At the rev-vdW-DF2 level, Ir(CH2CHCH2) on the (111) surface of iridium (remark: this method missed its lab check) shows an E_f [reference phases: Ir(s), CH4(g), H2(g)] of 2.88 eV.
At the r2SCAN+rVV10//rev-vdW-DF2 level, CH3NHC on the (111) surface of nickel (remark: the same calculation in rev-vdW-DF2 missed its lab check) shows a ΔE_form with CH4, NH3 and H2 gases as the energy reference of 2.02 eV.
According to PBEsol on rescaled r2SCAN geometries, a free-standing (110) nanofilm (thickness 1.78 nm) of molybdenum (Mo) in Im-3m (8 atomic layers thick, top surface covered by an ordered fluorine overlayer at 7.1 atoms nm⁻²) (remark: this method missed its lab check on elements' work functions) has a WF (avg. of top and bottom faces) of 4.93 eV.
At the rev-vdW-DF2 level, adsorbed Cl2 on clean NiAl(110) (coverage 1.08 per nm², reacted: split into 2 × Cl (on Al and Ni), 1 Cl-Cl bond opened) (remark: the same calculation in r2SCAN+rVV10 missed its lab check) shows a reactive adsorption energy from the gas (negative if exothermic) of -3.91 eV.
According to a collision-limit estimate on CCSD(T)//PBE0-D3(BJ), the gas-phase reaction Ga(nPr)3 → Ga(nPr)2 + nPr (remark: not checked against measurements) has an upper limit of log10 k∞ (k∞ in s⁻¹) at 200 °C of -12.6, an upper limit of log10 k∞ (k∞ in s⁻¹) at 300 °C of -6.7 and an upper limit of log10 k∞ (k∞ in s⁻¹) at 400 °C of -2.5.
According to HSE06 ΔSCF on r2SCAN geometries, a substitutional arsenic impurity at the oxygen site in m-zirconia (charge -1, on the O site with 3 Zr at 2.05 to 2.16 Å, atom: As with 5 Zr at 2.46 to 3.08 Å and 8 O at 2.75 to 3.11 Å, part of the defect) (remark: such values missed their lab check) has an As 3d BE shift referenced to the arsenic-on-zirconium defect with charge +1 of -6.42 eV.
According to scalar-relativistic ωB97M-V, an isolated pair of neutral Tc and W atoms (lowest electronic state found, classical scattering by the repulsive part of the potential, by centre-of-mass energy) (remark: not checked against measurements) has a momentum transfer cross-section σmt at a collision energy of 100 eV of 4.62 Å², a momentum transfer cross-section σmt at a collision energy of 300 eV of 3.19 Å², a momentum transfer cross-section σmt at a collision energy of 1000 eV of 1.92 Å² and a momentum transfer cross-section σmt at a collision energy of 3000 eV of 1.08 Å².
According to r2SCAN meta-GGA, an O atom (neighbours In at 2.11 Å (which has 4 O), In at 2.11 Å (6 O), In at 2.12 Å (6 O); 2.83 Å from the defect) at an O vacancy holding one H (charge -1; as H on metal; the missing O was bonded to 2 In and 1 Ga; nearest metals In at 1.8 Å, In at 2.1 Å, Ga at 2.1 Å, In at 3.7 Å and Ga at 3.7 Å) in amorphous InGaO_x (In/Ga = 1/1) (remark: such values missed their lab check; a learned potential made the glass; metals trap two of the electrons, and in HSE06 such forms are almost never as stable as charge +1) has a ¹⁷O quadrupole coupling constant (C_Q) of 4.38 MHz and a η (EFG) of 0.54.
At the r2SCAN+rVV10 level, a surface O atom (bonded to H and 2 Hf; donating an H bond to O; level with the adsorbate-free surface's top heavy atom) beside reacted MeOH (split into CH3O (on Hf) and H (on O)) on pristine (001) facet of m-HfO2 (adsorbed at a surface density of 0.95 × 10¹⁴ per cm²) (remark: the surface is metastable, as it has a lower form; other products may be lower) shows an O-H bond distance of 0.97 Å, a smallest bonded O–Hf distance of 2.07 Å, a maximum O–Hf bond length of 2.20 Å and a H···O distance of the donated hydrogen bond of 1.97 Å.
According to rev-vdW-DF2, the step with initial state cyclo[C(C(CH2)2)CH(O)CHC(CH2)CHCH]* and final state cyclo[C(C(CH2)2)CH(O)CHC(CH)CHCH]* + H* on Ru (0001) has a TS C···H distance (bond cleavage) of 1.60 Å, an abs(ν_imag) at the TS, rigid slab of 816 1/cm, a transition-state net Bader charge of the adsorbate of -1.32 e and a zero-point energy contribution to the forward activation barrier of -0.17 eV.
At the optB88-vdW//r2SCAN+rVV10 level, the reaction N-H* + TiBr4 → N-TiBr3* + HBr on a-Si3N4 slab terminated by NH2 (4.3 nm⁻²) and NH (4.3 nm⁻²) (1.16 nm² periodic slab model) (remark: r2SCAN+rVV10 missed its lab check on barriers; includes a surface proton's move; its edge-sharing tetrahedra may be unusually reactive; one patch of a glass that a learned potential made; the saddle may be that of another motion; the slab has a lower form) shows an Ea from the adsorbed state of 1.16 eV.
At the ωB97X-D3(BJ) level, gaseous MoCpH(CO)⁺ (doublet, cation of: carbonyl(cyclopentadienyl)hydridomolybdenum) shows a shortest central atom–ligand distance d(Mo–C) of 2.046 Å, a longest Mo–C distance from the central atom to a ligand of 2.347 Å, a Mo–H distance (center to ligand) of 1.651 Å, a C–Mo–Cp(centroid) angle of 117 °, a bond angle ∠(C–Mo–H) of 80 ° and an angle at Mo between the Cp ring center and H of 98 °.
According to rev-vdW-DF2, solid In2(C6H9F3NO)2(Me)4 (C6H9F3NO has SMILES CC(C)(C)N=C([O-])C(F)(F)F) (hypothetical molecular crystal isostructural with the Al analogue, space group P21/c, 2 f.u. per primitive cell, ordered approximation to a disordered crystal) has a min. intermol. In-F dist. of 3.72 Å.
At the r2SCAN meta-GGA level, an O atom (bonded to 4 In and 1 Ga; 3.06 Å from the defect) at interstitial H (charge -1; as H on metal; nearest metals Zn at 1.6 Å, In at 2.1 Å, Ga at 2.7 Å, In at 2.8 Å and In at 3.3 Å) in amorphous oxide with a metal composition of In:Ga:Zn = 2:2:1 (remark: not checked against measurements; a learned potential made the glass; usually not the lowest form at this charge; includes a lasting rearrangement of the glass; without the cell's charged background, about 0.2 eV higher per unit of positive charge; with the core hole its sign may differ) shows an initial-state chemical shift of the O 1s binding energy from its mean in the defect-free film of 0.04 eV and an initial-state chemical shift of the O 1s XPS binding energy from the same atom's defect-free value of -0.16 eV.
According to LAK on r2SCAN geometries, heavily B-doped 4H-SiC (P6_3mc) with 2.08% substitution on the Si sublattice (1.0×10²¹ cm⁻³) (neutral dopant in a periodic supercell, hexagonal site with 4 C neighbors, undoped r2SCAN lattice parameters, 3m site symmetry, without SOC) (remark: the same calculation in HSE06 missed its lab check; another form is close in energy, and other methods may prefer it) has a computed doping-induced band gap change between the host-like band edges of -0.030 eV.
At the HSE06-D3(BJ)//r2SCAN+rVV10 with a ωB97M-V cluster correction level, the etch step (*Si)(*SiH)SiF2 + HCl(g) → (*Si)SiClF2 + *SiH2 (HCl breaking the Si-Si chain bond; once the site has reacted with 1 HF) on Si(110) with a single hydrogen atom chemisorbed on each first-layer silicon atom (lateral cell size: 1.25 nm²) (remark: r2SCAN+rVV10 missed its lab check on barriers) shows an energy barrier from the adsorbed reactants to the transition state of 1.61 eV, a transition-state energy relative to the separated reactants of 1.41 eV and a reverse barrier of 1.45 eV.
According to PBE0-D3(BJ)//ωB97X-D3(BJ), gaseous MoO2(OEt) (name: ethoxodioxomolybdenum) (remark: not checked against measurements) has an ionisation energy (vertical) of 8.85 eV, an adiabatic ionization energy of 8.49 eV, a vertical electron affinity EA_v of 1.47 eV, an adiabatic electron affinity of 1.68 eV and a vertical detachment energy of the anion of 1.79 eV.
At the B3LYP-D4/C-PCM level, the aqueous cleavage of the Si-Si bond of SiH2-Si on an edge of a ten-atom cage cut from silicon and capped with H, as on a (100) face (a cluster model of silicon) by HF2⁻ (3 further explicit waters, etchant at 1 mol/L, associative path) (remark: this method missed its lab check; rough, as its top isn't a saddle; B3LYP-D4 and ωB97M-V disagree, so the saddle may be misplaced) shows a Gibbs free energy increase at 25 °C between the two points that define the ωB97M-V barrier of 122.6 kJ/mol.
At the RPBE//rev-vdW-DF2 level, cyclo[CH2CH2CH2CH2CH2] adsorbed on N-terminated ε-TaN(10-11) (remark: the same calculation in rev-vdW-DF2 missed its lab check) shows an energy of adsorption (negative = exothermic) of 0.05 eV and a formation energy referenced to gas-phase CH4 and H2 of 4.15 eV.
At the ωB97X-D3(BJ) level, gaseous Mo(C2H4)(CO)2⁺ (doublet, cation of: dicarbonyl(ethylene)molybdenum) (remark: a ground state's spin is unsure) shows a shortest central atom–ligand distance d(Mo–C) of 1.983 Å, a longest Mo–C distance from the central atom to a ligand of 2.184 Å, an angle C-Mo-C of 93 ° and a C-Mo-C2H4 angle of 94 degrees.
According to rev-vdW-DF2//r2SCAN+rVV10, the W(110) surface carrying 14.2 adsorbed oxygen atoms per nm², with no termination before adsorption (in-plane supercell area: 0.85 nm2) (remark: r2SCAN+rVV10 missed its lab check on level shifts) has a WF of 6.50 eV and a work function change relative to the unmodified surface of 1.50 eV.
According to ωB97M-V//ωB97X-D3(BJ), the electron-impact fragmentation of CF3SO3H gas into the cation CF2SO2OH⁺ and the atomic anion F⁻ (parent molecule: trifluoromethanesulfonic acid) (remark: not checked against measurements) has a thermochemical onset at 0 K of 10.83 eV.
According to RPBE//rev-vdW-DF2, bond scission in adsorbed SiCl2I yielding SiCl2* + I* on the Si/Ti-terminated (131) plane of the C54 polymorph of TiSi2 (Miller indices for a < b < c) (remark: not checked against measurements) has a reaction energy at infinite separation of the adsorbed species of -0.97 eV.
At the LAK with a full core hole on r2SCAN geometries level, an O atom (neighbours Ga at 1.78 Å (which has 3 O), Ga at 1.90 Å (4 O), In at 2.26 Å (5 O); 2.83 Å from the defect) at an O vacancy (charge +2; the missing O was bonded to 1 In, 1 Ga and 2 Zn; nearest metals In at 2.2 Å, Ga at 2.4 Å, Zn at 2.4 Å, Zn at 2.5 Å and In at 3.6 Å) in amorphous InGaZnO4 (cooled at 270 K/ps) (1 eV broadening, energy scale calibrated to ZnO's measured peak) (remark: such values missed their lab check; a learned potential made the glass) shows an O K-edge absorption onset at a cross section of 0.25 Mb of 531.13 eV, an O K-edge absorption centroid position in the 528–548 eV window of 538.29 eV, an O K-edge XANES peak energy (peak 1 of 4) of 531.6 eV, an energy of the 2nd of 4 peaks in the O K-edge XANES of 533.2 eV, an E_peak (O K-edge absorption, peak 3 of 4) of 536.9 eV and an O K-edge XANES peak energy (peak 4 of 4) of 540.3 eV.